Calculated properties

1. (10-10)-oriented InGaN2 surface (R-3m, No. 166), 5.5 Å film: DFT-PBE avg. NN distance rNN 1.984 angstrom, film thickness t from the outermost nuclear positions 7.880 angstrom, minimum distance between any two atoms 1.817 angstrom